elementary step CH3CH2OH* → CH3CHOH* + H* on PF3-covered Ru(0001) with 2.9 preadsorbed PF3 per nm², supercell area of 1.02 nm² by harmonic transition-state theory on r²SCAN+rVV10//rev-vdW-DF2 (remark: the same calculation in rev-vdW-DF2 missed its lab check on clean surfaces' barriers; any barrier to entering the layer is left out) → log10(reaction probability per collision from the gas) at 300 °C, site blocking by the layer ignored -0.1
I loss from adsorbed AlI3 to give AlI2* and I* on Al/Sc-terminated Al3Sc(111) with 16.4 atoms/nm² of predeposited Al, supercell area of 1.16 nm² by harmonic transition-state theory on rev-vdW-DF2 (remark: this method missed its lab check on clean surfaces' barriers; the surface itself rearranges; counts from the reactant's rearranged layer; may be too fast, as any rise to the separated fragments isn't counted) → log10 of the reaction probability per gas-surface collision at 300 °C 0.0
*CH3OH → *CH2OH + *H on Rh(211) predosed with chlorine to 5.6 atoms nm⁻², supercell area of 1.07 nm² by harmonic transition-state theory on rev-vdW-DF2 (remark: this method missed its lab check on clean surfaces' barriers; the barrier may be too high, as the path starts above the reactants' lowest state; any barrier to entering the layer is left out) → log10(reaction probability per collision from the gas) at 300 °C, site blocking by the layer ignored -3.3
reaction N2H4* → 2 NH2* on Ir(111) precovered with 2.5 Me-amd per nm², 1.61 nm² cell, Me-amd: N,N'-dimethylacetamidinate by harmonic transition-state theory on RPBE//rev-vdW-DF2 (remark: any barrier to entering the layer is left out) → log10(reaction probability per collision from the gas) at 300 °C, site blocking by the layer ignored -7.2